4H-SiC, F substitutional on C, 4H host, nearly Cs-symmetric S = 1/2 center at the carbon k site, net charge 0 by r2SCAN on HSE06 geometries -> sum of C atomic spin populations 0.27 electrons, sum of F atomic spin populations 0.02 electrons, sum of Si atomic spin populations 0.71 electrons